Computed values

At the HSE06 level, the Al_Sn–In_Sn complex in tetragonal rutile tin dioxide (charge -1, spin 1/2, about Cs symmetry, nucleus: Sn with 6 O at 2.01 to 2.18 Å, 2.18 Å from the atom with the most spin) (remark: the isotropic part lacks core polarization) shows a principal ¹¹⁹Sn hyperfine value (smallest in size) of 121 MHz, a principal ¹¹⁹Sn hyperfine value (middle in size) of 125 MHz and a principal ¹¹⁹Sn hyperfine value (largest in size) of 144 MHz.